With PET-OMAD-S (machine-learned potential), we obtain for BaSrNH (R3m, No. 160) a heat of formation of -0.63 eV/atom.
Calculations on GaIn₂NAs₂ (I4̄m2, No. 119) with PET-MAD-S 1.6 (machine-learned potential) yield an incompressibility of 77 GPa.